Computed values

Compound & System & Functional & Remark & Dissociation energy at 0 K [eV] \\
\hline
gas-phase dissociation ZnEtF⁺ → ZnF + C2H5⁺ & - & ωB97M-V//ωB97X-D3(BJ) & not checked against measurements & 1.21 \\
gas-phase dissociation MoCpMe(CO)⁺ → MoCpMe + CO⁺ & - & ωB97M-V//ωB97X-D3(BJ) & not checked against measurements & 9.48 \\
gas-phase dissociation ZnMe(SiCl3)⁺ → Zn(SiCl3)⁺ + CH3 & - & ωB97M-V//ωB97X-D3(BJ) & not checked against measurements & 1.32 \\
the gas-phase dissociation RhCp(PF3)⁻ → RhCp⁻ + PF3 & - & ωB97M-V//ωB97X-D3(BJ) & not checked against measurements & 3.00 \\
reaction PdBr⁺(g) → Pd⁺(g) + Br(g) & - & ωB97M-V//ωB97X-D3(BJ) & not checked against measurements; includes a large, rough spin-orbit shift & 1.29 \\
gas-phase dissociation Ta(NtBu)Br2⁺ → TaBr2⁺ + NtBu & - & ωB97M-V//ωB97X-D3(BJ) & not checked against measurements & 6.12 \\
gas-phase dissociation HfCp2Cl⁻ → HfCp2 + Cl⁻ & - & ωB97M-V//ωB97X-D3(BJ) & not checked against measurements; a ground state's spin is unsure & 2.31 \\
dissociation of Co(CO)(NO)⁺ into Co(NO) and CO⁺ in the gas phase & - & ωB97M-V//ωB97X-D3(BJ) & not checked against measurements; spin-contaminated; a ground state's spin is unsure; lacks the spin-orbit correction & 8.65 \\
gas-phase dissociation Rh(thd)(CO)2⁻ → Rh(CO)2 + thd⁻ & thd: 2,2,6,6-tetramethyl-3,5-heptanedionato & ωB97M-V//ωB97X-D3(BJ) & not checked against measurements & 2.00 \\
gas-phase dissociation Ru(chd)(CO)3⁻ (rearranged) → Ru(CO)3⁻ + chd & chd: 1,3-cyclohexadiene & ωB97M-V//ωB97X-D3(BJ) & not checked against measurements & 1.49 \\
gas-phase decomposition of the GeO(OH)$_2$⁻ anion to OH⁻ and neutral GeO(OH) & - & ωB97M-V//ωB97X-D3(BJ) & not checked against measurements & 3.59 \\
Cl⁺ elimination from RhCl(OH)⁺ in vacuum to yield Rh(OH) & - & ωB97M-V//ωB97X-D3(BJ) & not checked against measurements & 6.62 \\
the gas-phase dissociation Mo(cod)(CO)3⁻ → Mo(cod)(CO)2⁻ + CO & cod: 1,5-cyclooctadiene & ωB97M-V//ωB97X-D3(BJ) & not checked against measurements & 2.09 \\
gas-phase dissociation Ta(NEt)Br3⁺ → Ta(NEt)Br2⁺ + Br & - & ωB97M-V//ωB97X-D3(BJ) & not checked against measurements & 2.73 \\
gas-phase dissociation SnH2(thf)⁺ (in loosely held pieces) → SnH(thf) + H⁺ & thf: tetrahydrofuran & ωB97M-V//ωB97X-D3(BJ) & not checked against measurements & 9.54 \\
the gas-phase dissociation SO2(OH)⁺ → SO2⁺ + OH & - & ωB97M-V//ωB97X-D3(BJ) & not checked against measurements & 3.95 \\